When tetragonal PbTa$_2$ (#139) is calculated with hybrid DFT (HSE06), the E$_f$ is 0.2 eV per atom.

When trigonal C$_4$MoNbSi$_2$ (#156) (P3m1 order with 30% unlike pairs) is calculated with hybrid DFT (HSE06) (remark: doubtful: it includes the strain energy of another functional's geometry), the E$_f$ is 0.2 eV per atom.

When cubic NbPt$_3$ (#221) is calculated with PBEsol+D3(BJ), the E$_f$ is -0.5 eV per atom.

When trigonal MgO$_2$Zn (#156) is calculated with DFT (r2SCAN), the E$_f$ is -2.3 eV per atom.

We ran hybrid DFT (HSE06) on tetragonal GaIn$_4$P$_5$ (#82) and found that its E$_f$ is -0.4 eV per atom.

When monoclinic Br$_4$PbTl$_2$ (#12) is calculated with rev-vdW-DF2 (remark: doubtful: it includes the strain energy of another functional's geometry), the E$_f$ is -1.1 eV per atom.

We ran hybrid DFT (HSE06) on Hg2Mn2STe3 (Pmmm) (remark: doubtful: it includes the strain energy of another functional's geometry) and found that its E$_f$ is -0.4 eV per atom.

When TaCo4Au (F-43m) (spins ferromagnetic) is calculated with DFT (r2SCAN) (remark: doubtful), the E$_f$ is -0.1 eV per atom.

We ran DFT (r2SCAN) on tetragonal Al$_4$La$_2$NiSi$_2$ (#139) and found that its E$_f$ is -0.6 eV per atom.

When orthorhombic AgGa$_2$InLa (#44) is calculated with DFT (r2SCAN), the E$_f$ is -0.5 eV per atom.

When Co3Ni5B8 (Cm) is calculated with DFT (r2SCAN), the E$_f$ is -0.3 eV per atom.

When hexagonal CoGe$_2$In$_3$Sc$_3$ (#189) is calculated with hybrid DFT (HSE06), the E$_f$ is -0.5 eV per atom.

When orthorhombic Cd$_8$O$_2$S$_3$SeTe$_2$ (#25) is calculated with DFT-PBEsol, the E$_f$ is -0.6 eV per atom.

When tetragonal Cu$_8$Zr (#139) is calculated with DFT (r2SCAN), the E$_f$ is 0.1 eV per atom.

When Sc3Pt2In (P4/mmm) is calculated with revTPSS (remark: doubtful: it includes the strain energy of another functional's geometry), the E$_f$ is -0.9 eV per atom.

We ran DFT (r2SCAN) on Tl2Li2SeTe (P4mm) and found that its E$_f$ is -0.8 eV per atom.